Calculated properties

MoNb2W3 (P4/mmm) was studied in PET-MAD-S 1.6 (machine-learned potential), where its elastic modulus C44 equals 69.06 GPa, its Poisson's ratio (Hill) equals 0.324, its longitudinal acoustic velocity (polycrystalline average) equals 4.439 km/s, its transverse elastic wave velocity in the polycrystal equals 2.267 km/s and its ΘD (elastic) equals 296.4 K.